crystal; case; functional; remark; result
H_i in a-SnO₂; independent structural model 2 with 156 atoms; r2SCAN + transition-state theory; "a learned potential made the glass; the activation energy is too high, to judge by measurements on In-Ga-Zn oxides"; "log10 D (cm²/s) at 100 °C, q = +1 -21.0; log10 D (cm²/s) at 200 °C, q = +1 -16.8; log10 D (cm²/s) at 300 °C, q = +1 -14.0; log10 D (cm²/s) at 400 °C, q = +1 -12.1"
hydrogen interstitial (H_i) in a-In-Ga-Zn-O with In:Ga:Zn = 5:1:6; independent structural model 6 with 162 atoms; r2SCAN + transition-state theory; "a learned potential made the glass; the activation energy is too high, to judge by measurements"; "log10 D (cm²/s) at 100 °C, q = +1 -14.0; log10 D (cm²/s) at 200 °C, q = +1 -11.6; log10 D (cm²/s) at 300 °C, q = +1 -9.9"
interstitial hydrogen in amorphous indium germanium oxide (In:Ge = 5:1); independent structural model 1 with 155 atoms; HSE06 (relaxed in HSE06) + transition-state theory with r2SCAN prefactors; "a learned potential made the glass; the activation energy is too high, to judge by measurements on In-Ga-Zn oxides"; "log10 D (cm²/s) at 100 °C, q = +1 -12.5; log10 D (cm²/s) at 200 °C, q = +1 -10.4; log10 D (cm²/s) at 300 °C, q = +1 -9.0; log10 D (cm²/s) at 400 °C, q = +1 -8.0"
hydrogen interstitial (H_i) in a-In-Si-Zn-O with In:Si:Zn = 3:1:2; independent structural model 1 with 145 atoms; HISS + transition-state theory with r2SCAN prefactors; "a learned potential made the glass; the activation energy is too high, to judge by measurements on In-Ga-Zn oxides"; "log10 D (cm²/s) at 100 °C, q = +1 -19.3; log10 D (cm²/s) at 200 °C, q = +1 -15.4; log10 D (cm²/s) at 300 °C, q = +1 -12.9; log10 D (cm²/s) at 400 °C, q = +1 -11.1"
interstitial hydrogen in amorphous indium titanium oxide (In:Ti = 5:1); independent structural model 1 with 155 atoms; HSE06 (relaxed in HSE06) + transition-state theory with r2SCAN prefactors; "a learned potential made the glass; the activation energy is too high, to judge by measurements on In-Ga-Zn oxides; the highest saddle's energy is only estimated"; "log10 D (cm²/s) at 100 °C, q = +1 -18.6; log10 D (cm²/s) at 200 °C, q = +1 -14.9; log10 D (cm²/s) at 300 °C, q = +1 -12.4; log10 D (cm²/s) at 400 °C, q = +1 -10.7"
interstitial hydrogen in amorphous indium gallium oxide (In:Ga = 1:5); independent structural model 2 with 180 atoms; HSE06 + transition-state theory with r2SCAN prefactors; "a learned potential made the glass; the activation energy is too high, to judge by measurements"; "log10 D (cm²/s) at 100 °C, q = +1 -18.9; log10 D (cm²/s) at 200 °C, q = +1 -15.3; log10 D (cm²/s) at 300 °C, q = +1 -12.9; log10 D (cm²/s) at 400 °C, q = +1 -11.2"
hydrogen interstitial (H_i) in a-In-Ga-Zn-O with In:Ga:Zn = 10:1:1; independent structural model 1 with 177 atoms; DD-PBE0 + transition-state theory with r2SCAN prefactors; "a learned potential made the glass; the activation energy is too high, to judge by measurements"; "log10 D (cm²/s) at 100 °C, q = +1 -22.4; log10 D (cm²/s) at 200 °C, q = +1 -17.8; log10 D (cm²/s) at 300 °C, q = +1 -14.9; log10 D (cm²/s) at 400 °C, q = +1 -12.7"
hydrogen interstitial (H_i) in a-In-Hf-Zn-O with In:Hf:Zn = 3:1:2; independent structural model 3 with 145 atoms; DD-PBE0 + transition-state theory with r2SCAN prefactors; "a learned potential made the glass; the activation energy is too high, to judge by measurements on In-Ga-Zn oxides"; "log10 D (cm²/s) at 100 °C, q = +1 -18.6; log10 D (cm²/s) at 200 °C, q = +1 -15.0; log10 D (cm²/s) at 300 °C, q = +1 -12.6; log10 D (cm²/s) at 400 °C, q = +1 -11.1"
hydrogen interstitial (H_i) in a-In-Ga-Sn-O with In:Ga:Sn = 4:1:1; independent structural model 6 with 155 atoms; DD-PBE0 + transition-state theory with r2SCAN prefactors; "a learned potential made the glass; the activation energy is too high, to judge by measurements on In-Ga-Zn oxides"; "log10 D (cm²/s) at 100 °C, q = +1 -21.6; log10 D (cm²/s) at 200 °C, q = +1 -17.2; log10 D (cm²/s) at 300 °C, q = +1 -14.3; log10 D (cm²/s) at 400 °C, q = +1 -12.3"
H_i in a-InGaZnO₄ (quench rate 270 K/ps); independent structural model 4 with 168 atoms; r2SCAN + transition-state theory; "a learned potential made the glass; the activation energy is too high, to judge by measurements"; "log10 D (cm²/s) at 100 °C, q = +1 -19.3; log10 D (cm²/s) at 200 °C, q = +1 -15.7"
hydrogen interstitial (H_i) in a-In-Sn-Zn-O with In:Sn:Zn = 4:1:1; mean value over samples; HSE06 + transition-state theory with r2SCAN prefactors; "a learned potential made the glass; the activation energy is too high, to judge by measurements on In-Ga-Zn oxides"; "log10 of the effective defect diffusivity in cm²/s at 100 °C, Fermi level at the conduction band minimum, including trapping at charge -1 -17.6; log10 of the effective defect diffusivity in cm²/s at 200 °C, Fermi level at the conduction band minimum, including trapping at charge -1 -14.1; log10 of the effective defect diffusivity in cm²/s at 300 °C, Fermi level at the conduction band minimum, including trapping at charge -1 -11.8; log10 of the effective defect diffusivity in cm²/s at 400 °C, Fermi level at the conduction band minimum, including trapping at charge -1 -10.3"
interstitial H in amorphous In-Ga-Zn oxide (In:Ga:Zn = 1:1:4); mean over samples; HSE06 + transition-state theory with r2SCAN prefactors; "a learned potential made the glass; the activation energy is too high, to judge by measurements"; "log10 of the effective defect diffusivity in cm²/s at 100 °C, Fermi level at the conduction band minimum, including trapping at charge -1 -16.3; log10 of the effective defect diffusivity in cm²/s at 200 °C, Fermi level at the conduction band minimum, including trapping at charge -1 -13.2"